Within optB86b-vdW on r²SCAN geometries, Cu diffusion by exchange with a vacancy in zirconium disilicide (ZrSi2) (#63) (on Si's site, paired with a vacancy of Si, axes c < a < b, rich limits set by the pure elements or spontaneous vacancies, ignoring other compounds) (remark: the same calculation in r2SCAN missed its lab check; diffusion in real samples may be far faster) is found to have an activation energy of diffusion with equilibrium vacancies, Zr-rich of 1.40 eV and an activation energy of diffusion with equilibrium vacancies, Si-rich of 2.40 eV.
Within r2SCAN, Al diffusion by exchange with a vacancy in niobium disilicide (NbSi2) (#180) (on Si's site, paired with a vacancy of Si, rich limits set by the pure elements or spontaneous vacancies, ignoring other compounds) (remark: this method missed its lab check; diffusion in real samples may be far faster) is found to have an activation energy of diffusion with equilibrium vacancies, Nb-rich of 2.49 eV and an activation energy of diffusion with equilibrium vacancies, Si-rich of 3.29 eV.